Mg2LaNi (Cmcm); r²SCAN; electronic density of states near the Fermi level (within about 0.2 eV) 0.551 states/eV per atom
η2-AlCu; GGA-PBEsol; electronic density of states near the Fermi level (within about 0.2 eV) 0.205 states/eV per atom
PdAl2 (Fm-3m); GGA-PBE; electronic density of states near the Fermi level (within about 0.2 eV) 0.390 states/eV per atom; mean carrier speed at the Fermi energy 10.52 10⁵ m/s
Ta3Nb2 (C2/m); r2SCAN+rVV10; electronic density of states near the Fermi level (within about 0.2 eV) 1.236 states/eV per atom
Ga2AlAsSb2(100) (I-4m2), 8.0 Å film; PBE+D3(BJ); electronic density of states near the Fermi level (within about 0.2 eV) 0.495 states/eV per atom
titanium mononitride (TiN), (110) surface, 6.0 Å film; GGA-PBE; electronic density of states near the Fermi level (within about 0.2 eV) 0.555 states/eV per atom
fluorite-type Al2Cu(110) (Fm-3m), 4.0 Å film; DFT-LDA (remark: doubtful: the k-mesh, or the interpolation on it, may be too coarse); electronic density of states near the Fermi level (within about 0.2 eV) 0.420 states/eV per atom
WMoN2 (P3m1); GGA-PBEsol; electronic density of states near the Fermi level (within about 0.2 eV) 0.644 states/eV per atom; Voigt–Reuss–Hill shear modulus 77.50 GPa; modulus of elasticity (Hill average) 214.2 GPa; elastic tensor component C11 374.3 GPa; elastic tensor component C12 208.3 GPa; elastic tensor component C13 250.8 GPa
CoAgSn2 (Pmn21); GGA-PBE; electronic density of states near the Fermi level (within about 0.2 eV) 0.424 states/eV per atom
Ta2O5, (010) film, about 13 Å thick, with Se for the outermost O; GGA-PBEsol; electronic density of states near the Fermi level (within about 0.2 eV) 0.377 states/eV per atom
omega-phase titanium(11-20), 11.3 Å film; PW91; electronic density of states near the Fermi level (within about 0.2 eV) 1.480 states/eV per atom
IrCuAl2(10-10) (P63mc), 10.8 Å film; GGA-PBEsol; electronic density of states near the Fermi level (within about 0.2 eV) 0.336 states/eV per atom
NaAlGe(100) (P4/nmm), 6.2 Å film; GGA-PBEsol; electronic density of states near the Fermi level (within about 0.2 eV) 0.296 states/eV per atom
HfCuGe(001) (I4/mmm), 20.0 Å film; GGA-PBEsol; electronic density of states near the Fermi level (within about 0.2 eV) 0.378 states/eV per atom
B33 ZrNi (Cmcm), (110) surface, 9.3 Å film; GGA-PBE; electronic density of states near the Fermi level (within about 0.2 eV) 0.822 states/eV per atom
W2Cr5(110) (C2/m), 8.0 Å film; GGA-PBEsol (remark: doubtful); electronic density of states near the Fermi level (within about 0.2 eV) 1.081 states/eV per atom
RuNi2Si6 (I4/mmm); GGA-PBE; electronic density of states near the Fermi level (within about 0.2 eV) 0.305 states/eV per atom; Voigt–Reuss–Hill shear modulus 46.17 GPa; modulus of elasticity (Hill average) 125.9 GPa; elastic tensor component C11 211.7 GPa; elastic tensor component C12 97.52 GPa; elastic tensor component C13 143.4 GPa
HfNbC2(10-10) (R-3m), 4.6 Å film; GGA-PBEsol; electronic density of states near the Fermi level (within about 0.2 eV) 0.578 states/eV per atom
A15 tungsten; GGA-PBEsol (remark: doubtful); electronic density of states near the Fermi level (within about 0.2 eV) 0.299 states/eV per atom
MnSiSb2(11-20) (P3m1), 6.0 Å film; DFT-LDA; electronic density of states near the Fermi level (within about 0.2 eV) 0.422 states/eV per atom; spin polarization P close to the Fermi level 37.46 %; max. atomic spin moment m_s 4.214 μB
NbPt2(010) (Immm), 7.9 Å film; GGA-PBE; electronic density of states near the Fermi level (within about 0.2 eV) 0.706 states/eV per atom
SrCu2Sb2(100) (P4/nmm), 4.5 Å film; r2SCAN+D4 (remark: doubtful); electronic density of states near the Fermi level (within about 0.2 eV) 0.361 states/eV per atom
titanium monoboride (TiB) (Pnma), (001) surface, 4.5 Å film; GGA-PBE; electronic density of states near the Fermi level (within about 0.2 eV) 1.001 states/eV per atom
MoCo2B4 (Immm), (001) surface, 18.5 Å film; GGA-PBEsol; electronic density of states near the Fermi level (within about 0.2 eV) 0.351 states/eV per atom
PbSiGe2(11-20) (R3m), 6.3 Å film; PBEsol+D3(BJ); electronic density of states near the Fermi level (within about 0.2 eV) 0.548 states/eV per atom
L12 ZrIr3(111) (Pm-3m), 4.6 Å film; r²SCAN; electronic density of states near the Fermi level (within about 0.2 eV) 0.649 states/eV per atom
TiNbO4 (Cmmm); vdW-DF; electronic density of states near the Fermi level (within about 0.2 eV) 0.576 states/eV per atom
zeta-Nb4C3(11-20), 7.8 Å film; GGA-PBE; electronic density of states near the Fermi level (within about 0.2 eV) 0.604 states/eV per atom
O3-LiMoO2(11-20), 6.9 Å film; revPBE (remark: doubtful); electronic density of states near the Fermi level (within about 0.2 eV) 0.156 states/eV per atom
NbW2CN2(11-20) (P-6m2), 7.2 Å film; GGA-PBE; electronic density of states near the Fermi level (within about 0.2 eV) 0.461 states/eV per atom
La3Sn7(100) (Cmmm), 9.1 Å film; DFT-LDA (remark: doubtful); electronic density of states near the Fermi level (within about 0.2 eV) 0.529 states/eV per atom
AuCu3-type YIn3 (Pm-3m); GGA-PBEsol; electronic density of states near the Fermi level (within about 0.2 eV) 0.477 states/eV per atom